## Pb4SnSSe4 [#160], (11-20) slab, 6.4 Å film
revTPSS results
E_vac − E_VBM: 4.51 eV

## In5PAs4 [Imm2], (100) surface, 8.5 Å film
PBEsol results
E_vac − E_VBM: 4.97 eV

## Fe2PtNi [#139], Ru dopant on a Fe site (Ru_Fe), 1 in 16
PBEsol results
lattice constant a: 3.637 angstrom
unit cell dimension c: 7.385 angstrom
mean dopant-site bond length (CN = 12): 2.595 angstrom
change in average atomic volume: 0.742 %

## La2Ir4ZnGe3 [#115], neutral Ir vacancy (V_Ir) (site 1 of 3), 30-atom cell, from the pure elements
HSE06 results
remark: doubtful: it includes the strain energy of another functional's geometry
formation enthalpy: 1.90 eV

## Nb5Te [#65]
HSE12s results
DOS within ~0.4 eV of EF: 0.566 states/eV per atom

## Hf3TaN4 [#25]
r2SCAN results
lattice constant a: 3.090 angstrom
unit-cell edge length b: 5.466 angstrom
unit cell dimension c: 5.362 angstrom

## LaCoIrGe2 [#119], (100) slab, 4.1 Å film
r2SCAN results
DOS within ~0.2 eV of EF: 0.758 states/eV per atom

## Ba2SnPbRh2Ge4 [#38]
HSE06 results
calculated energy band gap: 0.00 eV

## tetragonal perovskite PbTiO3, Ta dopant on a Pb site (Ta_Pb), 1 in 8
OFR2 results
remark: doubtful
net magnetic moment of the simulation cell (spin only): 0.111 Bohr magnetons
largest atomic spin magnetic moment: 0.016 Bohr magnetons

## YNi4GaAl2 [#166]
BLYP results
remark: doubtful: the average over energy may be far from the value at the Fermi level itself, and can even change the other way
DOS within ~0.4 eV of EF: 0.504 states/eV per atom

## Zr2Pd2Ag2InAl [P-4m2], neutral Al-on-In antisite, 32-atom cell
r2SCAN results
DOS within ~0.4 eV of EF: 0.404 states/eV per atom

## In8GaBi2 [Immm]
PET-OMAD-S (machine-learned potential) results
volume per atom: 26.8 A^3/atom

## IrCo4Ni3 [#156]
MACE-MPA-0 (machine-learned potential) results
lowest optical phonon frequency at Γ (imaginary shown as negative): 49.34 cm-1

## Ba2MgZn3Si4 [#115]
PET-OMAD-S (machine-learned potential) results
elastic stiffness coefficient c44: 50.99 GPa
Voigt-Reuss-Hill Poisson ratio ν_VRH: 0.229

## Ti3Co2RuSi3 [#38]
SG4 results
remark: doubtful: the average over energy may be far from the value at the Fermi level itself, and can even change the other way
DOS within ~0.4 eV of EF: 0.659 states/eV per atom

## Sr3SiO5 [#130], Ir dopant on a Sr site (Ir_Sr) (6-fold site), 1 in 12
M08-SO results
calculated widest band gap in the vicinity of the Fermi level: 5.629 eV
calculated HOMO-LUMO gap: 5.629 eV
net magnetic moment of the simulation cell (spin only): 1 Bohr magnetons
largest atomic spin magnetic moment: 0.894 Bohr magnetons

## Sc3Sb2S [#164], neutral S vacancy (V_S), 24-atom cell, from the pure elements
mBEEF results
remark: doubtful: it includes the strain energy of another functional's geometry
formation enthalpy: 4.56 eV

## Mg9LaGa3 [#2], Ag dopant on a Mg site (Ag_Mg) (12-fold site), 1 in 18
r2SCAN+SOC results
DOS within ~0.4 eV of EF: 0.357 states/eV per atom

## zinc-blende MnN [#216]
PBEsol results
remark: doubtful: a reported test of magnetic order or of stability may not show what is said of it
DOS within ~0.4 eV of EF: 0.926 states/eV per atom

## Na2ThF6 [#150], (10-10) slab, 5.2 Å film
OFR2 results
EA: 1.06 eV

## Ni6CuAl5 [#71], Fe dopant on a Ni site (Fe_Ni) (next to 6 Al, 2 Cu and 6 Ni), 16.7% Fe
r2SCAN results
DOS within ~0.4 eV of EF: 0.503 states/eV per atom
spin polarisation near the Fermi level: -8.04 %

## NbAu3 [#123], Ag dopant on an Au site (Ag_Au) (next to 8 Au and 4 Nb), 1 in 24
r2SCAN-L results
DOS within ~0.4 eV of EF: 0.547 states/eV per atom

## LaScIn [#129], Cd dopant on an In site (Cd_In), 1 in 8
r2SCAN results
DOS within ~0.4 eV of EF: 1.139 states/eV per atom

## Cs2NaLiSe2 [P-4m2]
PET-OMat-S+D3(BJ) (machine-learned potential) results
incompressibility: 21 GPa